Computed values

Within r2SCAN+rVV10, tetragonal Pd₂NdAs₂ [I4/mmm] is found to have a cell volume per atom of 19 Å^3/atom.